Calculated properties

triclinic C20H16Br2 in P-1
functional: r²SCAN+rVV10 shifted to the HSE06 gap
refractive index at 589 nm in a direction 17° from the a axis: 1.68
refractive index at 589 nm at 42° to the c axis: 2.04
n(589 nm) at 39° from the b axis: 2.10

orthorhombic MgRb2Te2 in Ibam
functional: r²SCAN+rVV10 shifted to the HSE06 gap
na(589 nm): 2.15
refractive index nb at 589 nm: 2.15
index of refraction for c-polarized light (589 nm): 2.20

Li8PtO6 in R-3
functional: r²SCAN shifted to the HSE06 gap
real part of the refractive index at 589 nm with the electric field perpendicular to c: 1.95
index of refraction for c-polarized light (589 nm): 1.99

orthorhombic perovskite O3PrRu
functional: r²SCAN shifted to the HSE06 gap
na(589 nm): 2.79
refractive index nb at 589 nm: 2.14
index of refraction for c-polarized light (589 nm): 2.95

orthorhombic MnO4Sb in Pbcn
functional: r²SCAN+U shifted to the HSE06 gap
na(589 nm): 2.29
refractive index nb at 589 nm: 2.40
index of refraction for c-polarized light (589 nm): 2.35

Bi17W3O34 in P1
functional: r²SCAN+U shifted to the HSE06 gap
refractive index at 589 nm at 45° to the c axis: 2.52
n(589 nm) at 20° from the b axis: 2.54
refractive index at 589 nm in a direction 26° from the a axis: 2.61

monoclinic K2MnO12V4 in P2_1/c
functional: r²SCAN+U shifted to the HSE06 gap
index of refraction for c-polarized light (589 nm): 2.00
refractive index nb at 589 nm: 2.06
RI (589 nm, ⊥ bc plane): 2.10
measured: refractive index = 1.988 (ronneburgite, single crystal, at 589 nm, greatest principal value), refractive index = 1.96 (ronneburgite, single crystal, at 589 nm, middle principal value)

monoclinic Cs3O8RbTc2 in C2/m
functional: r²SCAN shifted to the HSE06 gap
refractive index at 589 nm in a direction 8° from the a axis: 1.44
refractive index nb at 589 nm: 1.67
refractive index approximately perpendicular to (001) at a wavelength of 589 nm: 1.73

orthorhombic MgO4Rh2 in Pnma
functional: r²SCAN shifted to the HSE06 gap
na(589 nm): 2.79
refractive index nb at 589 nm: 2.72
index of refraction for c-polarized light (589 nm): 2.78

orthorhombic CuScSe3Sr in Pnma
functional: r²SCAN shifted to the HSE06 gap
na(589 nm): 2.77
refractive index nb at 589 nm: 2.94
index of refraction for c-polarized light (589 nm): 3.17

Ca2ZnN2 in C2/m
functional: r²SCAN shifted to the HSE06 gap
refractive index nb at 589 nm: 2.34
refractive index at 589 nm in a direction 10° from the a axis: 2.46
refractive index at 589 nm at 43° to the c axis: 3.21

PmZn3P3 in P63/mmc
functional: r²SCAN shifted to the HSE06 gap
real part of the refractive index at 589 nm with the electric field perpendicular to c: 4.15
index of refraction for c-polarized light (589 nm): 4.78

monoclinic BrRhSe in P2_1/m
functional: r²SCAN+rVV10 shifted to the HSE06 gap
na(589 nm): 3.74
refractive index at 589 nm normal to the ab plane: 4.05
refractive index nb at 589 nm: 4.09

monoclinic DyHo2Rb3S6 in C2/m
functional: r²SCAN+rVV10 shifted to the HSE06 gap
refractive index at 589 nm normal to the ab plane: 2.17
refractive index nb at 589 nm: 2.28
na(589 nm): 2.28

tetragonal Al2HgPo4 in I-4
functional: r²SCAN+rVV10 shifted to the HSE06 gap
real part of the refractive index at 589 nm with the electric field perpendicular to c: 4.28
index of refraction for c-polarized light (589 nm): 4.29

Li4PdZrO6 in C2
functional: r²SCAN shifted to the HSE06 gap
refractive index at 589 nm normal to the ab plane: 2.19
na(589 nm): 2.31
refractive index nb at 589 nm: 2.32

HoPS in Pnma
functional: r²SCAN shifted to the HSE06 gap
na(589 nm): 3.84
refractive index nb at 589 nm: 3.99
index of refraction for c-polarized light (589 nm): 3.21

tetragonal AgAlMg2Se4 in I-42m
functional: r²SCAN+rVV10 shifted to the HSE06 gap
real part of the refractive index at 589 nm with the electric field perpendicular to c: 2.38
index of refraction for c-polarized light (589 nm): 2.33

Ba2SrNpS6 in P21/c
functional: r²SCAN+rVV10 shifted to the HSE06 gap
refractive index at 589 nm in a direction 59° from the a axis: 2.92
refractive index nb at 589 nm: 3.05
refractive index at 589 nm at 25° to the c axis: 3.35

Li5UO5 in C2/m
functional: r²SCAN+U shifted to the HSE06 gap
refractive index at 589 nm at 25° to the c axis: 1.84
n(589 nm) at 3° from the b axis: 1.84
refractive index at 589 nm in a direction 46° from the a axis: 1.87

orthorhombic NpO4Zn in Cmmm
functional: r²SCAN shifted to the HSE06 gap
na(589 nm): 2.37
refractive index nb at 589 nm: 2.10
index of refraction for c-polarized light (589 nm): 2.42

monoclinic Co2Cs3F9 in C2/c
functional: r²SCAN+U shifted to the HSE06 gap
refractive index at 589 nm in a direction 32° from the a axis: 1.56
refractive index nb at 589 nm: 1.57
refractive index at 589 nm at 36° to the c axis: 1.60

monoclinic Ba4Cl10K in C2/m
functional: r²SCAN+rVV10 shifted to the HSE06 gap
refractive index nb at 589 nm: 1.71
refractive index at 589 nm at 42° to the c axis: 1.71
refractive index at 589 nm in a direction 38° from the a axis: 5.35

monoclinic C6H6N2O in P2_1/c
functional: r²SCAN+rVV10 shifted to the HSE06 gap
refractive index at 589 nm in a direction 46° from the a axis: 1.62
refractive index nb at 589 nm: 1.80
refractive index at 589 nm at 35° to the c axis: 1.91